[HSE06 on r2SCAN geometries] amorphous In-Zn oxide (In:Zn = 5:1), In atom (bonded to 5 O; 3.08 Å from the defect) at interstitial H (charge +1; as a hydroxyl; nearest metals In at 2.6 Å, In at 2.8 Å, In at 2.9 Å, In at 2.9 Å and In at 3.1 Å) (remark: such values missed their lab check, which had only other elements; a learned potential made the glass): ¹¹⁵In NMR quadrupolar coupling parameter C_Q = -170 MHz
[LAK on r2SCAN geometries] InGaZnO4 with an amorphous structure, In atom (bonded to 6 O; 3.76 Å from the defect) at an O vacancy holding one H (charge -1; as H on metal; the missing O was bonded to 2 In and 2 Zn; nearest metals Zn at 1.8 Å, Zn at 2.0 Å, In at 2.1 Å, In at 2.6 Å and Zn at 3.8 Å) (remark: such values missed their lab check, which had only other elements; a learned potential made the glass; it may ionize in a larger cell; metals trap two of the electrons, and in HSE06 such forms are almost never as stable as charge +1): ¹¹⁵In NMR quadrupolar coupling parameter C_Q = 165 MHz
[HSE06 on r2SCAN geometries] amorphous In-Ga-Zn oxide (In:Ga:Zn = 5:1:3), In atom (bonded to 5 O; 3.95 Å from the defect) at an O vacancy with one H 3.7 Å away (charge +1; as H on metal; the missing O was bonded to 3 In and 1 Zn; the metals nearest to the vacant site are Zn at 1.6 Å, In at 2.1 Å, In at 2.6 Å, Zn at 3.0 Å and In at 3.0 Å) (remark: such values missed their lab check, which had only other elements; a learned potential made the glass): ¹¹⁵In NMR quadrupolar coupling parameter C_Q = 230 MHz
[r2SCAN] amorphous In-Ga-Zn oxide (In:Ga:Zn = 3:1:1), In atom (bonded to 5 O; 3.10 Å from the defect) at an O vacancy (charge +2; the missing O was bonded to 2 In, 1 Ga and 1 Zn; nearest metals Zn at 2.3 Å, In at 2.5 Å, In at 2.7 Å, Ga at 2.9 Å and In at 3.1 Å) (remark: such values missed their lab check, which had only other elements; a learned potential made the glass): ¹¹⁵In NMR quadrupolar coupling parameter C_Q = 240 MHz, η (EFG) = 0.22
[r2SCAN] amorphous In-Ga-O with In:Ga = 1:2, In atom (bonded to 6 O; to 5 O without the defect; 3.36 Å from the defect) at interstitial H (charge -1; as H on metal; nearest metals Ga at 1.5 Å, Ga at 2.8 Å, Ga at 3.0 Å, Ga at 3.3 Å and In at 3.4 Å) (remark: such values missed their lab check, which had only other elements; a learned potential made the glass; usually not the lowest form at this charge): ¹¹⁵In NMR quadrupolar coupling parameter C_Q = -180 MHz, η (EFG) = 0.35
[r2SCAN with semicore states] amorphous In-Zn-O with In:Zn = 1:1, In atom (bonded to 6 O at 2.17 to 2.45 Å), defect-free, quenched sample 5 (remark: such values missed their lab check, which had only other elements; a learned potential made the glass): ¹¹⁵In NMR quadrupolar coupling parameter C_Q = -131 MHz
[r2SCAN] In2O3 with an amorphous structure, In atom (with a share of the trapped electrons; neighbours O at 2.21, 2.22, 2.24, 2.29 and 2.49 Å; nearest metal In at 2.99 Å; 1.98 Å from the defect) at an O vacancy with one H 2.5 Å away (charge -1; as H on metal; the missing O was bonded to 3 In; the metals nearest to the vacant site are In at 1.7 Å, In at 2.0 Å, In at 2.5 Å, In at 3.3 Å and In at 4.0 Å) (remark: such values missed their lab check, which had only other elements; a learned potential made the glass; it may ionize in a larger cell; metals trap two of the electrons, and in HSE06 such forms are almost never as stable as charge +1): ¹¹⁵In NMR quadrupolar coupling parameter C_Q = 202 MHz, η (EFG) = 0.17
[LAK on r2SCAN geometries] amorphous In-Ga-O with In:Ga = 2:1, In atom (bonded to 5 O; 3.84 Å from the defect) at interstitial H (charge +1; as a hydroxyl; nearest metals In at 2.3 Å, Ga at 2.4 Å, Ga at 2.7 Å, In at 3.0 Å and In at 3.2 Å) (remark: such values missed their lab check, which had only other elements; a learned potential made the glass): ¹¹⁵In NMR quadrupolar coupling parameter C_Q = 264 MHz
[r2SCAN with semicore states] amorphous In-Zn-O with In:Zn = 2:1, In atom (bonded to 5 O at 2.12 to 2.18 Å), defect-free, quenched sample 7 (remark: such values missed their lab check, which had only other elements; a learned potential made the glass): ¹¹⁵In NMR quadrupolar coupling parameter C_Q = 326 MHz
[r2SCAN] amorphous In-Ga oxide (In:Ga = 3:1), In atom (bonded to 5 O; to 6 O without the defect; 2.63 Å from the defect) at an O vacancy holding one H (charge +1; as H on metal; the missing O was bonded to 3 In and 1 Ga; nearest metals In at 2.1 Å, In at 2.1 Å, Ga at 2.4 Å, In at 2.6 Å and In at 3.6 Å) (remark: such values missed their lab check, which had only other elements; a learned potential made the glass; the sign means little, as η is near 1): ¹¹⁵In NMR quadrupolar coupling parameter C_Q = 216 MHz, η (EFG) = 0.99
[r2SCAN] non-crystalline In–Ga–Zn oxide with [In]:[Ga]:[Zn] = 2:3:1, In atom (bonded to 6 O; 2.92 Å from the defect) at interstitial H (charge +1; as a hydroxyl; nearest metals In at 2.5 Å, In at 2.6 Å, In at 2.8 Å, In at 2.9 Å and Ga at 3.1 Å) (remark: such values missed their lab check, which had only other elements; a learned potential made the glass): ¹¹⁵In NMR quadrupolar coupling parameter C_Q = 140 MHz, η (EFG) = 0.73
[r2SCAN with semicore states] amorphous In-Ga oxide (In:Ga = 1:1), In atom (bonded to 6 O at 2.08 to 2.38 Å), defect-free, quenched sample 8 (remark: such values missed their lab check, which had only other elements; a learned potential made the glass): ¹¹⁵In NMR quadrupolar coupling parameter C_Q = 306 MHz
[r2SCAN] amorphous In-Zn-O with In:Zn = 1:3, In atom (bonded to 5 O; 3.69 Å from the defect) (the higher in coupling of 2 such) at an O vacancy with one H 3.9 Å away (charge -1; as H on metal; the missing O was bonded to 1 In and 3 Zn; the metals nearest to the vacant site are Zn at 1.5 Å, Zn at 1.7 Å, Zn at 1.8 Å, Zn at 2.6 Å and Zn at 2.9 Å) (remark: such values missed their lab check, which had only other elements; a learned potential made the glass; metals trap two of the electrons, and in HSE06 such forms are almost never as stable as charge +1): ¹¹⁵In NMR quadrupolar coupling parameter C_Q = 276 MHz, η (EFG) = 0.47
[r2SCAN] non-crystalline In–Ga–Zn oxide with [In]:[Ga]:[Zn] = 5:1:6, In atom (bonded to 6 O; 3.68 Å from the defect) at an O vacancy (charge +2; the missing O was bonded to 1 In, 1 Ga and 2 Zn; nearest metals Zn at 1.9 Å, Zn at 2.2 Å, Ga at 2.4 Å, In at 2.6 Å and Zn at 3.1 Å) (remark: such values missed their lab check, which had only other elements; a learned potential made the glass): ¹¹⁵In NMR quadrupolar coupling parameter C_Q = 274 MHz, η (EFG) = 0.33
[LAK on r2SCAN geometries] non-crystalline In–Ga–Zn oxide with [In]:[Ga]:[Zn] = 1:3:6, In atom (bonded to 5 O; 2.74 Å from the defect) at interstitial H (charge +1; as a hydroxyl; nearest metals Zn at 2.2 Å, Zn at 2.4 Å, Ga at 2.4 Å, In at 2.7 Å and Zn at 2.8 Å) (remark: such values missed their lab check, which had only other elements; a learned potential made the glass): ¹¹⁵In NMR quadrupolar coupling parameter C_Q = -307 MHz
[LAK on r2SCAN geometries] amorphous In-Ga-Zn oxide (In:Ga:Zn = 10:1:1), In atom (bonded to 6 O at 2.12 to 2.22 Å), defect-free, quenched sample 7 (remark: such values missed their lab check, which had only other elements; a learned potential made the glass): ¹¹⁵In NMR quadrupolar coupling parameter C_Q = 71 MHz
[HSE06 on r2SCAN geometries] non-crystalline In–Ga–Zn oxide with [In]:[Ga]:[Zn] = 3:2:1, In atom (bonded to 5 O; 2.99 Å from the defect) at interstitial H (charge +1; as a hydroxyl; nearest metals Ga at 2.2 Å, Ga at 2.4 Å, Zn at 2.5 Å, In at 3.0 Å and In at 3.0 Å) (remark: such values missed their lab check, which had only other elements; a learned potential made the glass): ¹¹⁵In NMR quadrupolar coupling parameter C_Q = 272 MHz
[HSE06 on r2SCAN geometries] non-crystalline In–Ga–Zn oxide with [In]:[Ga]:[Zn] = 1:3:2, In atom (bonded to 5 O; 3.41 Å from the defect) at an O vacancy (charge 0; the missing O was bonded to 1 In and 2 Zn; nearest metals Zn at 1.8 Å, In at 1.8 Å, Zn at 1.8 Å, In at 3.4 Å and In at 3.4 Å) (remark: such values missed their lab check, which had only other elements; a learned potential made the glass): ¹¹⁵In NMR quadrupolar coupling parameter C_Q = 279 MHz
[r2SCAN] amorphous In-Ga-Zn oxide (In:Ga:Zn = 4:1:1), In atom (bonded to 6 O; 3.98 Å from the defect) at an O vacancy with one H 3.5 Å away (charge -1; as H on metal; the missing O was bonded to 2 In and 1 Ga; the metals nearest to the vacant site are In at 1.7 Å, In at 1.8 Å, In at 2.1 Å, In at 3.0 Å and In at 3.6 Å) (remark: such values missed their lab check, which had only other elements; a learned potential made the glass; it may ionize in a larger cell; metals trap two of the electrons, and in HSE06 such forms are almost never as stable as charge +1): ¹¹⁵In NMR quadrupolar coupling parameter C_Q = 166 MHz, η (EFG) = 0.85